Formula; System; Method; Remark; Result
hexagonal La2O3; fluorine dopant on an oxygen site paired with a silicon dopant on a lanthanum site (F_O–Si_La), charge +2, on the O site with 6 La at 2.73 Å, atom: F with 5 La at 2.55 to 2.87 Å and 6 O at 2.94 to 3.23 Å, part of the defect; r2SCAN meta-GGA; -; F Bader charge q (ground state) -0.85 e
fluorinated monoclinic HfO2(-111) surface (18.3 F/nm²); "surface F atom (bonded to Hf, and to Hf of the adsorbate; 0.4 Å above the adsorbate-free surface's top heavy atom) beside intact adsorbed Hf(NEtMe)4, adsorption density 0.76 nm⁻²"; r²SCAN on r²SCAN+rVV10 geometries; "the surface is metastable, as it has a lower form; a bond of the surface opens"; "ground-state q_Bader(F) -0.74 e; atoms-in-molecules (AIM) charge on F with the core vacancy present and its charge counted -0.01 e"